Computed values

Al2 As3 Ga2 P1 (Fmm2), biaxially strained by -0.75% in the (001) plane by r2SCAN+D4 → calculated E$_{g}$ 1.61 eV
B1 Cu1 S4 Zn2 (I$\bar{4}$) by DFT (PBEsol) → static k value 9.7
HfCoPt2 (P4/mmm) by HSE06 hybrid DFT → net magnetization 0.33 μ_B/atom
Cu5 Pt3 (R$\bar{3}$m) by DFT (PBEsol) → formation energy from the elements -0.12 eV atom⁻¹